Calculations on a sheet of BaSbSe2F (space group P21/c) (1 layer) with HSE12+SOC yield a calculated band-gap energy of 2.24 eV.
Calculations on PbCdSn2Te4 (space group Pmmm) with DFT-PBEsol yield a calculated band-gap energy of 0.00 eV.
With optB88-vdW, we obtain for zinc germanate (space group No. 148) a calculated band-gap energy of 2.18 eV. Experimentally, Zn2GeO4 (R-3) has a band gap of 4.6 eV (willemite).
Calculations on the (100) surface of BeZnGe2As4 (space group I-4) (13.8 Å film) with hybrid DFT (HSE06) yield a calculated band-gap energy of 1.37 eV.